- amorphous indium-zinc oxide (1:5 In:Zn), 13 O atoms (those within 4 Å of the defect) at an O vacancy (charge 0; the missing O was bonded to 2 In and 2 Zn; nearest metals In at 1.7 Å, Zn at 1.9 Å, Zn at 2.1 Å, In at 2.9 Å and Zn at 3.2 Å): r²SCAN (remark: not checked against measurements; a learned potential made the glass; it may ionize in a larger cell) mean initial-state O 1s binding-energy shift (relative to the same atoms without the defect) 0.03 eV